DFT results

Crystal, Symmetry, System, Theory, Remark, Top optical phonon [cm⁻¹]
Hf2V3Mo2, "R-3m, No. 166", -, MACE-MPA-0 (machine-learned potential), without LO-TO splitting, 211
Na2CdSiSe4, "I-42m, No. 121", -, PBEsol, without LO-TO splitting, 432
NbMn2Fe, "P4/mmm, No. 123", -, SevenNet-0 (machine-learned potential), without LO-TO splitting, 233
TiVO4, "I-4m2, No. 119", -, CHGNet 0.3.0 (machine-learned potential), without LO-TO splitting, 472
TiVCu, "Cmmm, No. 65", -, r2SCAN, without LO-TO splitting, 327
Ni4Pd3In3, "P2/m, No. 10", -, MACE-MPA-0 (machine-learned potential), without LO-TO splitting, 220
NaAgSe, "Cmme, No. 67", -, SevenNet-0 (machine-learned potential), doubtful: it relaxed to a cell whose proportions differ from the given one's by over 8%; without LO-TO splitting, 226
C8H4N2S2, P21/c, at 2 GPa, rVV10, without LO-TO splitting, 3151
FeCo3Ni2, "Cmmm, No. 65", -, EAM (force field), without LO-TO splitting, 314
Ga3AsBi2, "P4/mmm, No. 123", -, PBEsol, without LO-TO splitting, 128
Ti5Rh3, "P4/mmm, No. 123", -, MACE-MPA-0 (machine-learned potential), without LO-TO splitting, 325
Ni3P2, "P-4m2, No. 115", -, PBEsol, without LO-TO splitting, 420
KSrSiO3F, "P-6m2, No. 187", -, PBEsol, without LO-TO splitting, 1110
Fe3Co4Ga2, P-3m1, -, SevenNet-l3i5 (machine-learned potential), without LO-TO splitting, 235
NiPd2Fe, P4/mmm, -, PBEsol, without LO-TO splitting, 238
PbGa2Se2Te2, Cccm, -, PBEsol, without LO-TO splitting, 257
C4H4O2, "P-1, No. 2", -, rVV10, without LO-TO splitting, 3023
Ca3Au2Hg2Sb4, P-3m1, -, MACE-MPA-0 (machine-learned potential), without LO-TO splitting, 158
SnSi3CGe3, "P3m1, No. 156", -, GFN1-xTB (tight binding), without LO-TO splitting, 768
XeF4, "I4/m, No. 87", at p = 4 GPa, rVV10, without LO-TO splitting, 499
VCo3, "I4/mmm, No. 139", -, PBEsol, without LO-TO splitting, 264
LiNbFeSn, "F-43m, No. 216", -, optB86b-vdW, without LO-TO splitting, 456
C2H7N3S2, "P-1, No. 2", -, rVV10, without LO-TO splitting, 3159
Rh7Au, "Fm-3m, No. 225", -, GFN1-xTB (tight binding), without LO-TO splitting, 210
Hf2Al2NbN5, "R-3m, No. 166", -, PBEsol, without LO-TO splitting, 725
HfTa, Pm-3m, -1.5% biaxial strain in the (001) plane, PBEsol, without LO-TO splitting, 144
HfTi2N, Cmmm, -, PBEsol, without LO-TO splitting, 664
Fe3CoNi12, "P4/mmm, No. 123", -, PET-OMat-S (machine-learned potential), without LO-TO splitting, 278
NiCr2TiSe6, "R3, No. 146", -, PET-OMat-S (machine-learned potential), without LO-TO splitting, 259
In5C3P, "P63mc, No. 186", -, SevenNet-0 (machine-learned potential), without LO-TO splitting, 564
Ti3V3Ir2, R32, -, MACE-MPA-0 (machine-learned potential), without LO-TO splitting, 245
PbCa3O4, "Pm-3m, No. 221", -, PBEsol, without LO-TO splitting, 318